First-principles data

- TiO2-terminated tetragonal SrTiO3 (001), bare before modification, with 7.4 O/nm² substituted by 2 Cl each, 1.21 nm² surface cell: HSE06//r2SCAN+rVV10 (remark: a rebuilt layer, which a real surface needn't reach) ΔE_vac vs. the unmodified surface (referenced to the potential deep in the slab) 1.20 eV
- Ge(100)-(2×1), with one Cl on each dimer atom, after adsorbing 1.6 O per nm², 1.28 nm² cell: HSE06//r2SCAN+rVV10 (remark: a rebuilt layer, which a real surface needn't reach; r2SCAN+rVV10 missed its lab check on level shifts) ΔE_vac vs. the unmodified surface (referenced to the potential deep in the slab) 0.13 eV
- initially bare Si(100), with buckled dimers (p(2×2)), after adsorbing 6.8 HBr per nm², 1.18 nm² cell: HSE06//r2SCAN+rVV10 (remark: a rebuilt layer, which a real surface needn't reach; r2SCAN+rVV10 missed its lab check on level shifts) ΔE_vac vs. the unmodified surface (referenced to the potential deep in the slab) 0.33 eV
- α-cristobalite SiO2(101) with 4.9 single silanols per nm², after replacing 1.2 OH per nm² by Cl, 1.63 nm² surface cell: rev-vdW-DF2//r2SCAN+rVV10 ΔE_vac vs. the unmodified surface (referenced to the potential deep in the slab) 0.16 eV
- fluorinated anatase TiO2(101), with 5.2 terminal F and 5.2 bridging F per nm², after replacing 1.7 O per nm² by 2 F each, 1.16 nm² cell: HSE06//r2SCAN+rVV10 (remark: a rebuilt layer, which a real surface needn't reach) ΔE_vac vs. the unmodified surface (referenced to the potential deep in the slab) 0.09 eV
- 3.7 I/nm² adsorbed on the initially bare 4H-SiC (11-20) surface, 1.07 nm² surface cell: rev-vdW-DF2//r2SCAN+rVV10 (remark: r2SCAN+rVV10 missed its lab check on level shifts) ΔE_vac vs. the unmodified surface (referenced to the potential deep in the slab) -0.29 eV
- fluorinated α-Al2O3(0001), with 15.3 bridging F per nm², after adsorbing 5.8 HF per nm², 1.37 nm² cell: RPBE//r2SCAN+rVV10 (remark: a rebuilt layer, which a real surface needn't reach) ΔE_vac vs. the unmodified surface (referenced to the potential deep in the slab) -0.89 eV
- initially clean m-ZrO2(001) with 5.6 HBr/nm² adsorbed (rearranged structure), 1.07 nm² surface cell: HSE06//r2SCAN+rVV10 (remark: a rebuilt layer, which a real surface needn't reach) ΔE_vac vs. the unmodified surface (referenced to the potential deep in the slab) 0.29 eV